Computed values

- perovskite CaTiO3 with 1 Y for Ti and 1 Nb for Ti in 8 formula units, lowest arrangement found, stress-free, space group P1, pseudocubic axes a ≤ b ≤ c: r²SCAN+rVV10 (remark: not checked against measurements; includes local shifts around the defects) average polar shift of Ti in the a direction 0.038 Å, polar displacement parallel to b averaged over titanium sites 0.014 Å, mean polar off-centring of titanium along the c axis 0.012 Å
- the gas-phase dissociation NiOCl⁺ (rearranged) → NiCl⁺ + O: ωB97M-V//ωB97X-D3(BJ) (remark: not checked against measurements; unsure, as CCSD(T) disagrees; spin-contaminated; lacks the spin-orbit correction) dissociation energy D_0 2.06 eV